Formula & Symmetry & System & Theory & Remark & Result \\
\hline
silicon carbodiimide nitride & Aea2, no. 41 & interstitial Mo, chemical potentials referenced to the elemental phases & rev-vdW-DF2 with HSE06 band edges & a lower state may be missing; not checked against measurements & formation energy with Fermi level in mid gap 2.46 eV; most stable charge with Fermi level in mid gap 0.00 e \\
corundum-type gallium sesquioxide & - & interstitial Pd, chemical potentials referenced to the elemental phases & HSE & a lower state may be missing; a hybrid suits this metal reservoir poorly; not checked against measurements & formation energy with Fermi level in mid gap 4.27 eV; most stable charge with Fermi level in mid gap 2 e; formation energy with Fermi level at valence band top (charge +3) -2.33 eV; formation energy with Fermi level at valence band top (charge +2) -0.37 eV; formation energy with Fermi level at valence band top (charge +1) 2.93 eV; formation energy with Fermi level at valence band top (charge 0) 6.60 eV \\
ordered Mg$_{0.5}$Zn$_{0.5}$O & Pmc2$_1$, no. 26 & Re incorporated on the Zn sublattice, atomically ordered alloy, each species in equilibrium with its pure elemental phase & HSE & a hybrid suits this metal reservoir poorly; not checked against measurements & formation energy with Fermi level in mid gap 2.47 eV; most stable charge with Fermi level in mid gap 3 e; formation energy with Fermi level at valence band top (charge +4) -3.40 eV; formation energy with Fermi level at valence band top (charge +3) -3.33 eV; formation energy with Fermi level at valence band top (charge +2) -1.19 eV; formation energy with Fermi level at valence band top (charge +1) 2.04 eV \\
ordered AlSb$_{0.125}$As$_{0.875}$ & F-43m, no. 216 & interstitial H, atomically ordered alloy, each species in equilibrium with its pure elemental phase & r2SCAN with HSE06 band edges & a lower state may be missing; not checked against measurements & formation energy with Fermi level in mid gap 1.07 eV; most stable charge with Fermi level in mid gap -1 e \\